r2SCAN+rVV10 run on YAgK2Br6 (P2_1/c, no. 14) finished: CBM effective mass = 0.85 m_0
r2SCAN meta-GGA run on SrC2O4·H2O (P-1, no. 2) finished: CBM effective mass = 4.30 m_0
r2SCAN+rVV10 run on PaOI (R-3m, no. 166) finished: CBM effective mass = 4.50 m_0
r2SCAN meta-GGA run on AlCuCsF6 (Pnma, no. 62) finished: CBM effective mass = 14.00 m_0
r2SCAN+U run on MnLaF7 (P2_1/c, no. 14) finished: CBM effective mass = 20.00 m_0
r2SCAN+rVV10 run on UTlK2Se4 (P2/m, no. 10) finished: CBM effective mass = 9.60 m_0
r2SCAN+rVV10 run on C7H14AgF3O3S4Si (P2_1, no. 4) finished: CBM effective mass = 6.50 m_0
r2SCAN+U run on Ra2CuMnP4O14 (P1, no. 1) finished: CBM effective mass = 30.00 m_0
r2SCAN+U run on MnLiNaCl6 (P312, no. 149) finished: CBM effective mass = 4.30 m_0
r2SCAN+rVV10 run on IrSnK3Cl8 (Pmn2_1, no. 31) finished: CBM effective mass = 2.40 m_0
r2SCAN meta-GGA run on SnAcSbO6 (P-31c, no. 163) finished: CBM effective mass = 0.39 m_0
r2SCAN+rVV10 run on Al2Ag2Te3S (C2, no. 5) finished: CBM effective mass = 0.20 m_0
r2SCAN+rVV10 run on C10H8CdCl4N2 (P2_1/c, no. 14) finished: CBM effective mass = 5.20 m_0
r2SCAN+U run on UCs2SeBr5 (I4mm, no. 107) finished: CBM effective mass = 6.60 m_0
r2SCAN+rVV10 run on GaK4Br7 (C2, no. 5) finished: CBM effective mass = 1.20 m_0
r2SCAN+rVV10 run on KAgPuBr6 (P-31c) finished: CBM effective mass = 24.00 m_0
r2SCAN meta-GGA run on GaCoDy3S7 (P6_3, no. 173) finished: CBM effective mass = 7.20 m_0
r2SCAN+rVV10 run on Bi3Ca6P (C2/m, no. 12) finished: CBM effective mass = 0.17 m_0
r2SCAN+rVV10 run on SnZrNiS3 (P2_1/m, no. 11) finished: CBM effective mass = 1.00 m_0
r2SCAN meta-GGA run on RuNbAs (F-43m, no. 216) finished: CBM effective mass = 0.32 m_0
r2SCAN+rVV10 run on BiPm2Na3Te6 (C2/m, no. 12) finished: CBM effective mass = 0.76 m_0
r2SCAN+U run on Fe2CaBa3O9 (P6_3/mmc, no. 194) finished: CBM effective mass = 7.70 m_0
r2SCAN+rVV10 run on Tl2SiS3 (C2/m, no. 12) finished: CBM effective mass = 0.55 m_0
r2SCAN meta-GGA run on BeTe (F-43m, no. 216) finished: CBM effective mass = 0.38 m_0